First-principles data

HZO (HfZrO4) (space group #4), substitutional Sr on the Zr site, an ordered alloy; DD-RSH-CAM; shortest Sr–O separation, defect charge 0 2.32 Å; off-centre displacement of the Sr atom at charge 0 0.07 Å; shortest Sr–O separation, defect charge -2 2.26 Å; off-centre displacement of the Sr atom at charge -2 0.10 Å